Calculated properties

We ran HSE06 hybrid DFT on interstitial O near the Al2O3/As-terminated In0.5Ga0.5As(001) interface (0.2 Å into the In0.5Ga0.5As from interface 1, the upper As-terminated (001) face of In0.5Ga0.5As against Al2O3, bonded to 1 Al + 1 As at charge +2, bonded to 1 Al + 1 As at charge 0) (remark: one site in one model) and found that its net magnetic moment (spin only) in charge state +1 is 1 μ_B, its nearest-neighbor distance of the O atom, to Al, charge state +1 is 1.728 angstrom, its partial charge of the oxygen atom from intrinsic atomic orbitals, charge state +1 is -0.84 e and its Hirshfeld spin moment of the As atom carrying the most spin, charge state +1 is 0.56 μ_B.